Calculated properties

[r2SCAN+U shifted to the HSE06 gap] monoclinic BaMn2Fe4O11 (space group Cc): refractive index at 589 nm at 13° to the c axis = 2.44, RI at 589 nm (vibration direction 13° from a) = 2.60, refractive index for 589 nm light polarised parallel to the b-axis = 2.61
[r2SCAN shifted to the HSE06 gap] antifluorite Li2Se (space group Fm-3m): direct absorption onset at α = 10 μm⁻¹ = 5.19 eV, α_dir(589 nm) = 0.00 per μm, ideal PCE at 0.5 μm absorber thickness (direct transitions only) = 0.0 %
[DFT-r2SCAN] tetragonal Zr4Pt (space group I4/m): width of the hyperbolic region = 0.00 eV, mean imaginary dielectric constant ε₂ due to interband transitions at wavelengths of 800 to 2500 nm = 54
[DFT-r2SCAN] tetragonal Sr2Pd4GaSn3 (space group P-4m2): average Bader charge of Sr = 1.43 e, average Bader charge of Pd = -0.89 e, average Bader charge of Ga = 0.17 e, average Bader charge of Sn = 0.17 e